Simulation summary

α-Al<sub>2</sub>O<sub>3</sub> (space group R-3c), (O<sub>i</sub>–La<sub>Al</sub>) defect complex, charge 0, atom: O with 3 Al at 1.83 to 1.96 Å and 1 La at 2.51 Å, 2.5 Å from the defect; r2SCAN ΔSCF (remark: such values missed their lab check); O 1s core-electron binding energy shift (ΔCEBE) relative to the pristine lattice: -0.76 eV; initial-state contribution to the O 1s core-level shift relative to the perfect crystal: -0.61 eV; final-state term of the O 1s CLS (referenced to the defect-free bulk): -0.15 eV